First-principles data

Pb6CdZnSe8 in P2/m | PET-OMAD-S (machine-learned potential) | formation energy from the elements: -0.49 eV per atom
HgGeSbBi in R3m | PET-OMAD-S (machine-learned potential) | formation energy from the elements: 0.23 eV per atom
AgIn3O2 in R-3m | GGA-PBEsol | formation energy from the elements: -0.32 eV per atom
ReMoS2Se2 in P3m1 | DFT-LDA | formation energy from the elements: -0.61 eV per atom
Sr2CaTa3O9 in P4/mmm | GGA-PBE (remark: doubtful: it includes the strain energy of another functional's geometry) | formation energy from the elements: -2.91 eV per atom
AlGa2N3 in Cm | r2SCAN meta-GGA (remark: doubtful: it includes the strain energy of another functional's geometry) | formation energy from the elements: -0.93 eV per atom
In2GaAsSb2 in P3m1 | GGA-PBEsol | formation energy from the elements: -0.11 eV per atom
CsLaSn2S6 in P4/mmm | WC | formation energy from the elements: -1.01 eV per atom